Computed values

When strontium zirconium trioxide (space group No. 99) (P = 5 GPa) is calculated with GW (G0W0@LDA), the calculated minimum direct band gap is 5.680 eV.
When nickel monogermanide (space group No. 62) (at the lattice parameters of PtGe) is calculated with GGA-PBEsol, the mean density of states in a window of roughly ±0.4 eV centred on E_F is 0.499 states/eV per atom.